Q: What does DFT (PBEsol) give for CuMn2Rh5 [I4/mmm, tetragonal] (under an applied pressure of 4 GPa) (remark: not the ground state)?
A: The ΔV/V_0 is -1.691 %.

Q: What does hybrid DFT (HSE06) give for CsCu2P [I41/amd, tetragonal] (under an applied pressure of 2 GPa)?
A: The ΔV/V_0 is -4.535 %.

Q: What does DFT (r2SCAN) give for Mn4Ti5W [P4/mmm, tetragonal] (under an applied pressure of 4 GPa)?
A: The ΔV/V_0 is -1.990 %.

Q: What does r²SCAN+rVV10 give for AgBrOPb [P4/nmm, tetragonal] (under an applied pressure of 3 GPa)?
A: The ΔV/V_0 is -11.83 %.

Task: estimate the DFT (PBEsol) result for TiMn2Fe5 [I4/mmm] (at 2.5 GPa) (remark: doubtful).
Answer: ΔV/V_0 -1.336 %

Task: estimate the DFT (r2SCAN) result for Ag3Ba2O6Y [P4/mmm, tetragonal] (under an applied pressure of 16 GPa).
Answer: ΔV/V_0 -12.45 %

Task: estimate the r²SCAN+D3(BJ) result for Hf3SSeTe4 [P3m1, trigonal] (under an applied pressure of 6 GPa).
Answer: ΔV/V_0 -12.93 %

Task: estimate the DFT (r2SCAN) result for AuCoSn [I4/mmm, tetragonal] (under an applied pressure of 6 GPa).
Answer: ΔV/V_0 -3.995 %

Q: What does HSE06+D3 give for elemental sulfur [P3221, trigonal] (under an applied pressure of 1 GPa)?
A: The ΔV/V_0 is -10.79 %.

Q: What does hybrid DFT (HSE06) give for Al3As7Ga4 [R3, rhombohedral] (under an applied pressure of 2 GPa)?
A: The ΔV/V_0 is -2.555 %.

Task: estimate the DFT (r2SCAN) result for Zr8Cu2AsP [P4/m] (at 10 GPa).
Answer: ΔV/V_0 -6.821 %

Q: What does DFT (r2SCAN) give for GePb4Si7 [P3m1, trigonal] (under an applied pressure of 4 GPa) (remark: doubtful: the cell's symmetry or starting geometry may have kept it from a lower structure)?
A: The ΔV/V_0 is -7.423 %.

Task: estimate the hybrid DFT (HSE06) result for Cu2HgS4Si [I-42m, tetragonal] (under an applied pressure of 2 GPa).
Answer: ΔV/V_0 -2.476 %

Task: estimate the DFT (r2SCAN) result for O12Sc6W [R-3, rhombohedral] (under an applied pressure of 1.5 GPa).
Answer: ΔV/V_0 -0.810 %

Task: estimate the DFT (r2SCAN) result for YWO4 [I41/a] (at 3 GPa).
Answer: ΔV/V_0 -2.237 %

Task: estimate the DFT (PBEsol) result for FeMnNi6 [P4/mmm, tetragonal] (under an applied pressure of 8 GPa).
Answer: ΔV/V_0 -3.459 %

Task: estimate the DFT (r2SCAN) result for SeTeV6 [P3, trigonal] (under an applied pressure of 12 GPa).
Answer: ΔV/V_0 -5.377 %

Q: What does DFT (PBEsol) give for Co5Ni2Pd [R3m, rhombohedral] (under an applied pressure of 15 GPa)?
A: The ΔV/V_0 is -5.482 %.

Q: What does hybrid DFT (HSE06) give for As2Ba3BiNa3 [P-62m, hexagonal] (under an applied pressure of 4.5 GPa)?
A: The ΔV/V_0 is -11.09 %.

Task: estimate the r²SCAN+D3(BJ) result for Se6SnTi2 [P-31m, trigonal] (under an applied pressure of 1 GPa).
Answer: ΔV/V_0 -2.829 %

Q: What does HSE06+D3 give for MoCl6 [P-31m] (at 1 GPa)?
A: The ΔV/V_0 is -9.641 %.

Task: estimate the DFT (r2SCAN) result for In3NAs2 [P3m1] (at 3 GPa).
Answer: ΔV/V_0 -3.929 %

Q: What does DFT (r2SCAN) give for Au2Bi2In [P63/mmc, hexagonal] (under an applied pressure of 8 GPa)?
A: The ΔV/V_0 is -8.268 %.

Q: What does r²SCAN+D3(BJ) give for Se10Sn3V2 [P-3m1, trigonal] (under an applied pressure of 4 GPa)?
A: The ΔV/V_0 is -8.701 %.

Q: What does rev-vdW-DF2 give for MoS6SnV [P3m1, trigonal] (under an applied pressure of 3 GPa)?
A: The ΔV/V_0 is -6.175 %.

Task: estimate the DFT (r2SCAN) result for AuAg6 [R-3m] (at 10 GPa).
Answer: ΔV/V_0 -7.281 %

Task: estimate the r²SCAN+D3(BJ) result for F2Na4SrTe2 [P4/mmm, tetragonal] (under an applied pressure of 4 GPa).
Answer: ΔV/V_0 -22.55 %

Task: estimate the DFT (r2SCAN) result for Ba2OsP2 [I4/mmm, tetragonal] (under an applied pressure of 1 GPa).
Answer: ΔV/V_0 -2.537 %

Q: What does DFT (r2SCAN) give for SnGe11Si2 [R3m] (at 4 GPa)?
A: The ΔV/V_0 is -4.870 %.

Q: What does DFT (r2SCAN) give for OSSb [I4/mmm, tetragonal] (under an applied pressure of 2 GPa)?
A: The ΔV/V_0 is -2.292 %.

Task: estimate the DFT (r2SCAN) result for Bi8Te3 [R-3m, rhombohedral] (under an applied pressure of 2 GPa).
Answer: ΔV/V_0 -5.611 %

Q: What does DFT (r2SCAN) give for MoO8Ti2Zr [P422, tetragonal] (under an applied pressure of 4.5 GPa)?
A: The ΔV/V_0 is -1.834 %.